With DFT (r2SCAN), we obtain for the (101) facet of Ba$_{15}$GdMnSc$_{15}$O$_{40}$ in P1, triclinic (remark: may be polar) a surface formation energy of 1.0 J m⁻².

Calculations on the (211) surface of Sr2HfGeO6 in I4/m with DFT (r2SCAN) yield a surface formation energy of 1.4 J m⁻².

Calculations on the (11-20) facet of FeV$_3$N$_4$ in P6$_3$/mmc, hexagonal with DFT (r2SCAN) yield a surface formation energy of 2.9 J m⁻².

With DFT (r2SCAN), we obtain for the (110) surface of Mg4In34CrSnN40 in Pm (no spin) a surface formation energy of 1.5 J m⁻².

With r²SCAN+U, we obtain for the (10-17) surface of Co2O3 in R-3c (no spin) a surface formation energy of 2.7 J m⁻².

Calculations on the (111) facet of VP$_2$O$_7$ in C2/c, monoclinic with DFT (r2SCAN) yield a surface formation energy of 0.9 J m⁻².

With DFT (r2SCAN), we obtain for the (111) facet of FeO in C2/c, monoclinic a surface formation energy of 0.2 J m⁻².

With DFT (r2SCAN), we obtain for the (001) surface of Ti3Ta2Re4Pd in P4/mmm a surface formation energy of 3.2 J m⁻².

With r²SCAN+rVV10, we obtain for the (100) facet of Cs$_6$Pb$_5$InBr$_{18}$ in P2$_1$, monoclinic a surface formation energy of 0.3 J m⁻².

Calculations on the (211) facet of chalcopyrite CuAlS$_2$ with r²SCAN+rVV10 yield a surface formation energy of 0.9 J m⁻².

With DFT (r2SCAN), we obtain for the (011) facet of LiAgGa$_2$O$_4$ in Pc, monoclinic (remark: may be polar) a surface formation energy of 1.1 J m⁻².

With r²SCAN+U+rVV10, we obtain for the (0001) surface of nickel fluorosilicate (NiSiF₆) in #148 a surface formation energy of 0.9 J m⁻².

Calculations on the (10-11) facet of AlB2-type TiB$_2$ with DFT (r2SCAN) yield a surface formation energy of 3.2 J m⁻².

Calculations on the (102) facet of VMo$_7$ in P4/mmm, tetragonal with DFT (r2SCAN) yield a surface formation energy of 3.2 J m⁻².

With DFT (r2SCAN), we obtain for the (001) facet of MgHf$_4$N$_2$S$_4$ in P2/m, monoclinic a surface formation energy of 0.8 J m⁻².

With DFT (r2SCAN), we obtain for the (001) facet of Ag$_2$TiAl in P4mm, tetragonal a surface formation energy of 1.0 J m⁻².

With DFT (r2SCAN), we obtain for the (100) facet of dreyerite (BiVO$_4$) a surface formation energy of 0.4 J m⁻².

Calculations on the (121) facet of NaCuO$_2$ in P2$_1$/c, monoclinic with r²SCAN+U+rVV10 yield a surface formation energy of 1.1 J m⁻².

Calculations on the (0001) facet of Mg$_2$SnTe$_3$ in P6$_3$/mmc, hexagonal with r²SCAN+rVV10 yield a surface formation energy of 0.3 J m⁻².

Calculations on the (201) facet of LiCrF$_6$ in Pna2$_1$, orthorhombic with r²SCAN+U+rVV10 (remark: may be polar) yield a surface formation energy of 0.2 J m⁻².

With DFT (r2SCAN), we obtain for the (010) facet of Cr$_3$Nb$_9$S$_{16}$ in P2$_1$, monoclinic a surface formation energy of 1.0 J m⁻².

Calculations on the (101) facet of CuTi$_5$TaO$_{13}$ in Cm, monoclinic with DFT (r2SCAN) (remark: may be polar) yield a surface formation energy of 1.0 J m⁻².

Calculations on the (100) facet of Cs$_2$TaNbN$_4$ in I-4, tetragonal with DFT (r2SCAN) yield a surface formation energy of 1.4 J m⁻².

With DFT (r2SCAN), we obtain for the (001) facet of Cd$_9$In$_{14}$GeS$_{32}$ in C2/m, monoclinic a surface formation energy of 0.4 J m⁻².

Calculations on the (101) facet of Ni$_5$ZnIn$_2$N$_2$ in I4/mmm, tetragonal (nonmagnetic calculation) with DFT (r2SCAN) yield a surface formation energy of 0.5 J m⁻².

Calculations on the (100) facet of KBa$_{12}$Ir$_4$ in Im-3, cubic with r²SCAN+rVV10 yield a surface formation energy of 0.4 J m⁻².

Calculations on the (121) facet of RbNbTeO$_6$ in Imma, orthorhombic with DFT (r2SCAN) (remark: perhaps lowered by a distortion) yield a surface formation energy of 1.0 J m⁻².

With DFT (r2SCAN), we obtain for the (111) facet of MgTiOsIr in F-43m, cubic a surface formation energy of 2.5 J m⁻².

Calculations on the (105) surface of UCo2B2 in I4/mmm (no spin) with DFT-PBEsol yield a surface formation energy of 2.6 J m⁻².

With DFT (r2SCAN), we obtain for the (010) facet of CsAlAs$_2$Se$_5$ in P1, triclinic a surface formation energy of 0.1 J m⁻².

Calculations on the (0001) facet of KV$_4$S$_8$ in R3m, rhombohedral with DFT (r2SCAN) yield a surface formation energy of 0.2 J m⁻².

Calculations on the (011) facet of La$_2$Pd$_3$Hg$_5$ in Ibam, orthorhombic with DFT (r2SCAN) yield a surface formation energy of 0.8 J m⁻².